Calculated properties

HSE06 on r2SCAN geometries gives an O atom (bonded to 4 In; 2.71 Å from the defect) at two interstitial H from a split H2 (charge 0; as one H on metal and a hydroxyl; the metals nearest to either H are In at 1.8 Å, In at 2.6 Å, In at 2.6 Å, In at 2.6 Å and In at 2.7 Å) in In-Ga-Zn oxide (amorphous, 4:1:1 metal atomic ratio) (remark: such values missed their lab check; a learned potential made the glass) an electric quadrupole coupling constant C_Q of the O-17 nucleus of 1.84 MHz.
rev-vdW-DF2 gives the P adatom on the Al-terminated Al3Ti(110) surface (1.4 P atoms/nm², most stable site) a P vibrational frequency (lowest of three modes, frozen lattice) of 178 1/cm, a P vib. freq. (fixed host, 2nd highest of 3 modes) of 231 1/cm and a frequency ν of the stiffest of the three localized P modes with the host held fixed of 302 1/cm.